Formula	Symmetry	Case	Functional	Δz of surface In (positive away from the slab center) [Å]	Δz of surface O (positive away from the slab center) [Å]
ScIn(BO3)2	R-3	(10-17) slab, half a layer of InO2 termination above BO	r²SCAN	-0.68	-0.06